PBEsol+SOC gives sulfur substituting for selenium (S_Se) in NaGdSe2 in R-3m (doped with 12.5% sulfur) (remark: doubtful) a net spin moment of the cell of 27.82 μB, a largest spin moment on one atom of 6.731 μB and a largest orbital moment on one atom, in size of 0.043 μB.
GGA-PBEsol gives a neutral native rhodium interstitial (Rh_i) in SrRhO6I in P312 (27-atom supercell, referenced to the pure elements) a formation energy of 2.27 eV.
HSE gives the (110) surface plane of ZrNiBi in F-43m (6.6 Å thick film) a density of states within about 0.2 eV of the Fermi level of 0.569 states/eV per atom.
r2SCAN+D3(BJ) gives phosphorus substituting for nitrogen (P_N) (site 3 of 4) in Y6ScInN8 in P2/m (1 in every 16 substituted) a substitution energy of 2.05 eV.